{"formula": "(110) face of tungsten with a half monolayer of atomic oxygen adsorbed in threefold hollow positions (2×1 periodicity)", "case": "MoCl5 adsorbed, supercell area of 1.13 nm²", "xc": "r2SCAN+rVV10", "change in the cell's dipole moment on adsorption (positive if its positive end points outward) [e Å]": -0.26, "change in work function on adsorption [eV]": 0.39, "zero-point correction to the adsorption energy [eV]": 0.01, "harmonic entropy of adsorption (250 °C, 1 bar) [J/(mol K)]": -179}
{"formula": "a-HfO2 (6.7 OH/nm²)", "case": "H2O adsorbed on a full inhibitor layer of 1,2,4-triazole (bound by triazole + OH* → C2H2N3* + H2O; 4.2 per nm²), supercell area of 1.19 nm²", "xc": "r2SCAN+rVV10", "remark": "one patch of a glass that a learned potential made", "change in the cell's dipole moment on adsorption (positive if its positive end points outward) [e Å]": 0.00, "zero-point correction to the adsorption energy [eV]": 0.11}
{"formula": "clean TiN(100) surface", "case": "H2O adsorbed on a full inhibitor layer of trimethoxy(propyl)silane (bound by Si(nPr)(OMe)3 → SiC5H13O2* + CH3O*; 1.7 per nm²), supercell area of 1.78 nm²", "xc": "r2SCAN+rVV10", "change in the cell's dipole moment on adsorption (positive if its positive end points outward) [e Å]": -0.01, "change in work function on adsorption [eV]": 0.01, "zero-point correction to the adsorption energy [eV]": 0.10, "harmonic entropy of adsorption (250 °C, 1 bar) [J/(mol K)]": -158}